Simulation summary

When a neutral Pd-on-Ni antisite (next to 10 Ni and 2 Pt) in PtPdNi3 (C2/m) (30-atom cell) is calculated with LDA, the electronic DOS in a window of about ±0.4 eV centered on the Fermi energy is 1.593 states/eV per atom, the spin polarization P close to the Fermi level is -47.30 %, the total magnetization of the cell is 14.74 Bohr magnetons and the largest atomic spin magnetic moment is 0.731 Bohr magnetons.